formula & space group & system & method & remark & result \\
\hline
methylated amorphous SiO2 (a model of SiOCH), with 2.8 Si-CH3 and 1.4 OH per nm² & - & reaction [C2H3O2]* + Ru(dmbd)(CO)3 → [C2H3O2]Ru(dmbd)(CO)2* + CO (Ru(dmbd)(CO)3 = tricarbonyl(2,3-dimethylbutadiene)ruthenium) at a full inhibitor layer of acetic acid (bound by AcOH + OH* → C2H3O2* + H2O; 0.7 per nm²), 1.45 nm² cell, gas at 10 Pa & transition-state theory on ωB97M-V//r2SCAN+rVV10 & not checked against measurements; from a constrained structure, not a true saddle; one patch of a glass that a learned potential made; the slab may have a lower form; with estimated vibrations & log10 of the net rate per site in s⁻¹ at 150 °C, ignoring competing reactions -17.3; log10 of the net rate per site in s⁻¹ at 250 °C, ignoring competing reactions -14.5; log10 of the net rate per site in s⁻¹ at 350 °C, ignoring competing reactions -12.6 \\
gaseous SiPh(OMe)2 & - & name: dimethoxo(phenyl)silicon & ωB97X-D3(BJ) & - & Si(center)–C(ligand) distance 1.861 Å; Si(center)–O(ligand) distance 1.650 Å; carbon–silicon–oxygen angle 106 deg; oxygen–silicon–oxygen angle 114 deg \\
amorphous Al2O3 with 7.2 OH per nm² & - & etch step *Al + *OH + HF(g) + HF(g) → *Al-F + HF(g) + H2O(g) (HF turning OH into H2O, with a second HF as the proton's relay), 1.11 nm² cell & HSE06-D3(BJ)//r2SCAN+rVV10 & not checked against measurements; one patch of a glass that a learned potential made; other bonds change too; the surface is metastable, as it has a lower form & forward activation barrier starting from the adsorbed reactant 0.49 eV \\
regular Hf-O bond near the interface of HfO2/nitrided SiO2 on Si(001) & - & 1.1 Å into the amorphous SiO2 from interface 2, the first interface of SiO2 with HfO2, total charge 0, reaction: Hf-O + H2O → Hf-OH + H-O & r2SCAN+rVV10 + transition-state theory with a kT/h prefactor & one path at one site in one model; not checked against measurements & decadic logarithm of the forward rate constant in 1/s, corrected for zero-point energy, at 125 °C -13.4; decadic logarithm of the forward rate constant in 1/s, corrected for zero-point energy, at 400 °C -2.4 \\
the gas-phase ion-pair formation e⁻ + InMe2(OMe) → InMe(OMe)⁺ + CH3⁻ + e⁻ & - & - & ωB97M-V//ωB97X-D3(BJ) & not checked against measurements & thermochemical onset at 0 K 9.19 eV \\
one chromium atom on an unsupported 1T-phase SnS₂ monolayer with one sulfur vacancy on the upper side & - & - & HSE06+rVV10 on r2SCAN+rVV10 geometries & not checked against measurements; a trap on the path costs more to leave; from below, a trap on the path costs more to leave & through-sheet diffusion barrier from above, starting at the landing site 1.25 eV; penetration barrier from below, relative to the landing site 1.68 eV \\
rock salt Al0.67Sc0.33N with Si on 6.25% of the cation sites and compensating vacancies on 2.08% of the cation sites & - & stress-free, one quasi-random Al28Sc16Si3N48 cell & HSE06 on r2SCAN+rVV10 geometries & not checked against measurements & valence band top measured from that of the wurtzite phase, using anion alignment 0.24 eV; conduction-band offset relative to the wurtzite phase, aligned at the anions -0.92 eV \\
V & Im-3m & r2SCAN structure & HSE06 + Boltzmann transport with a constant mean free path & not checked against measurements & three-axis-averaged transverse orbital Δρ/ρ(0) at Bℓ = 100 T nm (ℓ the mean free path) 0.14 %; three-axis-averaged transverse orbital Δρ/ρ(0) at Bℓ = 1000 T nm (ℓ the mean free path) 8.0 %; ordinary (orbital) longitudinal magnetoresistance averaged over three axes at a field–mean-free-path product of 100 T nm 0.060 %; ordinary (orbital) longitudinal magnetoresistance averaged over three axes at a field–mean-free-path product of 1000 T nm 2.2 % \\
amorphous oxide with a metal composition of In:Ga:Zn = 1:1:2 & - & In atom (with a share of the trapped electrons; neighbours O at 2.19, 2.22, 2.23 and 2.42 Å; nearest metal Zn at 2.85 Å; 3.47 Å from the defect) at an O vacancy holding one H (charge -1; as H on metal; the missing O was bonded to 1 In, 1 Ga and 2 Zn; nearest metals Zn at 2.0 Å, Ga at 2.0 Å, In at 2.1 Å, Zn at 2.3 Å and Zn at 3.4 Å) & LAK on r2SCAN geometries & such values missed their lab check, which had only other elements; a learned potential made the glass; it may ionize in a larger cell; metals trap two of the electrons, and in HSE06 such forms are almost never as stable as charge +1 & ¹¹⁵In C_Q 384 MHz; quadrupolar asymmetry 0.59 \\
Al(C₂H₅)₂Cl surface species on an Al₃Ti(110) slab with aluminum termination & - & - & RPBE//rev-vdW-DF2 & the same calculation in rev-vdW-DF2 missed its lab check; some starts fell apart, so it may be short-lived & adsorbate binding energy (negative = attractive) -0.24 eV; E_form using solid Al and CH₄, HCl and H₂ gases as references 1.90 eV \\
gas-phase reaction Mg(NHMe)2 → MgH(NHMe) + HN=CH2 & - & - & PBE0-D3(BJ) & - & imaginary frequency of the transition state (absolute value) 377 cm^-1; r‡(C···H), breaking 1.966 Å; r‡(Mg···N), breaking 2.122 Å; internuclear distance of the partially formed Mg-H bond in the activated complex 1.803 Å \\
polar orthorhombic (Pca21) ZrO2 with Gd on 6.25% of the cation sites and compensating vacancies on 1.56% of the O sites & - & stress-free, one quasi-random Zr30Gd2O63 cell, uniform polarization reversal with the polar and spacer layers swapping roles & LDA & the same calculation in r2SCAN+rVV10 missed its lab check; real films switch at far lower fields & intrinsic E_c from the steepest slope of the path (forward) 8.0 MV/cm; E_c,int from the path's maximum slope, backward direction 6.8 MV/cm \\
Cr at the coincidence interface of Cu(111) with β-Si3N4(0001) & - & one solute atom per 0.50 nm², matched at 9:1 surface cells, rotated by 0°, Si3N4 strained by -0.3% and -0.3% & RPBE & the same calculation in r2SCAN missed its lab check; an idealized interface, with no sites tried inside the Si3N4; the conductor would break within itself first; the fracture surfaces are metastable; includes a transfer of charge that parted faces wouldn't have & Rice-Wang change in work of separation per solute atom, solute on the Si₃N₄ fracture surface (negative if embrittling) 0.15 eV \\
gas-phase reaction Zn(C2H5)F → ZnF + C2H5 & - & - & optB88-vdW//PBE0-D3(BJ) & not checked against measurements & ΔH_rxn at 298 K 280.1 kJ mol⁻¹ \\
IrI₃* on Si-terminated IrSi(011) (setting with b < a < c) & - & - & rev-vdW-DF2 & - & minimum adsorbate–surface Ir–Si distance 2.38 Å; nearest-neighbour distance from adsorbate Ir to surface Ir 2.66 Å; minimum adsorbate–surface I–Si distance 2.68 Å; minimum adsorbate–surface I–Ir distance 2.90 Å; longest iridium-iodine bond length in the adsorbate 2.83 Å \\
theta-Ni₂Si & P6₃/mmc & r2SCAN-optimized geometry & LAK & the lattice has imaginary phonons at 295 K in one or more functionals & specific Sharvin conductance, (0001) plane 0.860 ×10¹⁵ S/m²; specific Sharvin conductance, (101̄0) plane 0.954 ×10¹⁵ S/m²; specific Sharvin conductance, (112̄0) plane 0.936 ×10¹⁵ S/m²; specific Sharvin conductance, (101̄1) plane 0.919 ×10¹⁵ S/m² \\
amorphous InGaZnO4 & - & In atom (with a share of the trapped electrons; neighbours O at 2.10, 2.12, 2.18 and 2.34 Å; nearest metal In at 2.93 Å; 1.58 Å from the defect) at an O vacancy holding one H (charge -1; as H on metal; the missing O was bonded to 2 In, 1 Ga and 1 Zn; nearest metals In at 1.6 Å, In at 2.0 Å, Zn at 2.2 Å, Ga at 3.3 Å and Ga at 3.4 Å) & HSE06 on r2SCAN geometries & such values missed their lab check, which had only other elements; a learned potential made the glass; metals trap two of the electrons, and in HSE06 such forms are almost never as stable as charge +1 & ¹¹⁵In C_Q 258 MHz; quadrupolar asymmetry 0.30 \\
Cl on S's site in free-standing monolayer GaS & - & - & r2SCAN+rVV10 & such values missed their lab check & ε(+/0) − E_v 1.84 eV; E_c − ε(+/0) 0.96 eV; ε(+1/0) vs. vacuum -4.65 eV; ε(0/-) − E_v 2.09 eV; E_c − ε(0/-) 0.71 eV; ε(0/-1) vs. vacuum -4.40 eV \\
H interstitial in an amorphous Sn-Zn mixed oxide (Sn:Zn = 1:2 by moles of metal) & - & total charge -1, r(H–Zn)₁ = 1.60 Å, r(H–Zn)₂ = 1.70 Å, r(H···O) = 2.36 Å to the nearest O & r2SCAN & a learned potential made the glass; this method's wavenumbers just missed their lab check & wavenumber of the stiffest harmonic H mode 1808 cm^-1; Bader charge of H -0.42 e \\
clean copper (111) surface & - & reaction 2 C6H5S* → (C6H5S)2 at a full inhibitor layer of benzenethiol (bound by PhSH → C6H5S* + ½ H2; 5.4 per nm²), in-plane cell area 1.48 nm² & rev-vdW-DF2//r2SCAN+rVV10 & r2SCAN+rVV10 missed its lab check on layers' densities and losses & reaction energy to the separated products 1.85 eV \\
transition state of the gas-phase oxidative addition NbCp(CO)3 + SiH4 → NbH(SiH3)Cp(CO)3 & - & step 2 of the 2-step singlet mechanism & ωB97X-D3(BJ) & - & imaginary frequency magnitude 209 cm^-1; Hirshfeld charge of the first reactant fragment 0.14 e \\
reaction NiO(EtCp)* → Ni(EtCp)* + O* on Ni(111) & - & - & optB88-vdW//rev-vdW-DF2 & this method puts whole depositions too far uphill & reaction energy E_rxn, non-interacting separate adsorbates -0.17 eV \\
product adduct in the gas-phase ligand-exchange reaction of MoO₂I₂ with Al(CH₃)₃ to give MoO₂(CH₃)I and Al(CH₃)₂I & - & in the singlet electronic state & PW6B95-D3(BJ)//ωB97X-D3(BJ) & not checked against measurements & relative enthalpy at 298 K (vs. separated reactants) -126.0 kJ mol⁻¹ \\
gaseous MoO2Br & - & 10 Pa in N₂ diluent (100 Pa) & unimolecular rate theory on CCSD(T)//PBE0-D3(BJ) & the same calculation in ωB97M-V missed its lab check on main-group rates; a large T1 diagnostic & decadic logarithm of the maximum total rate coefficient for single-step unimolecular decomposition in s⁻¹ at 100 °C -40.0; decadic logarithm of the maximum total rate coefficient for single-step unimolecular decomposition in s⁻¹ at 200 °C -29.0; decadic logarithm of the maximum total rate coefficient for single-step unimolecular decomposition in s⁻¹ at 300 °C -21.8; decadic logarithm of the maximum total rate coefficient for single-step unimolecular decomposition in s⁻¹ at 400 °C -16.8 \\
Ta((CH3)3CNH)N adsorbed on N-terminated ε-TaN(10-11) & - & - & rev-vdW-DF2 & - & net adsorbate charge (Bader partitioning of the electron density) -0.18 e; Δφ on adsorption at 1.12 nm² per adsorbate -1.20 eV; maximum harmonic vibrational wavenumber of the adsorbate 3322 cm^-1 \\
product adduct in the gas-phase ligand-exchange reaction of AlCl₃ with Al(CH₃)₃ to give Al(CH₃)Cl₂ and Al(CH₃)₂Cl & - & in the singlet electronic state & PBE0-D3(BJ)//ωB97X-D3(BJ) & not checked against measurements & relative enthalpy at 298 K (vs. separated reactants) -170.4 kJ mol⁻¹ \\
aqueous-phase scission of the silicon–oxygen bond in Si(OH)F₂-OSiH₃ (a molecular model for SiO₂) by the F⁻ ion & - & associative pathway, 2 additional explicit waters, etchant concentration 1 mol/L & ωB97M-V/C-PCM//B3LYP-D4 & this method missed its lab check & Gibbs free energy barrier at 25 °C (largest rise from the reactants or any preceding minimum) 78.3 kJ mol⁻¹; log10 of the reaction rate per bond in 1/s from the Eyring equation at 25 °C with 1 M etchant -0.9 \\
wurtzite GaN & P63mc & Co on Ga's site & r2SCAN & this charge state isn't settled & distance between Co and its nearest neighbor N in the +1 charge state 1.90 Å; magnitude of the Co displacement from its lattice site for defect charge +1 0.00 Å \\
AlH₂(Me-amd) adsorbed on Al/Co-terminated CoAl(110) & - & Me-amd: N,N'-dimethylacetamidinate & detailed balance with unit sticking on rev-vdW-DF2 & this method missed its lab check on binding energies & log10(k_d/s⁻¹) for desorption at 200 °C -21.3; log10(k_d/s⁻¹) for desorption at 300 °C -14.6; log10(k_d/s⁻¹) for desorption at 400 °C -9.9 \\
the reaction 7/6 Al(CH3)3(g) + TiI4(g) → TiAl(s) + 1/6 AlI3(g) + 7/2 CH3I(g) & - & - & rev-vdW-DF2 & this method missed its lab check, putting depositions too far uphill & electronic energy change of the reaction, ΔE 3.17 eV; Δ_rG at 200 °C, p_i = 1 bar for every gas 2.57 eV; Δ_rG at 300 °C, p_i = 1 bar for every gas 2.44 eV; Δ_rG at 400 °C, p_i = 1 bar for every gas 2.32 eV \\
gas-phase ion-pair formation e⁻ + MeCp → C5H4⁻ (SMILES [C]1C=CC=C1) + CH3⁺ + e⁻ & - & parent molecule: methylcyclopentadienyl radical & CCSD(T)//ωB97X-D3(BJ) & not checked against measurements & thermochemical onset at 0 K 12.53 eV \\
amorphous Si3N4 with 4.3 NH2 and 4.3 NH per nm² & - & etch step (*N)3Si(NH2) + HF(g) → (*N)3SiF + NH3(g) (HF replacing NH2, with a neighbouring group of the surface as the proton's relay), at the Si that starts bonded to N at 1.72, N at 1.75, N at 1.77 and N at 1.77 Å, whose 1.72 Å bond breaks, 1.16 nm² cell & r2SCAN+rVV10 & its edge-sharing tetrahedra may be unusually reactive; one patch of a glass that a learned potential made; one site of one small amorphous model; the surface is metastable, as it has a lower form & highest occupied energy level of the slab relative to vacuum after the reaction step and removal of any gaseous product -4.71 eV; lowest unoccupied orbital energy ε_LUMO of the slab relative to E_vac (post-step, any volatile product removed) -0.86 eV; outward surface dipole change per cell from before to after the step, with any gas-phase product removed -0.13 e Å \\